compound; symmetry; theory; result
RbBa2LaTe4; No. 10; HSE06; "theoretical direct gap Eg^dir 1.59 eV; theoretical band gap in the presence of spin-orbit coupling 1.33 eV; theoretical minimum vertical band gap in the presence of SOC 1.33 eV"
Rb3TeO3F3; No. 146; r2SCAN; valence-band hole effective mass within the ab plane 31 m_0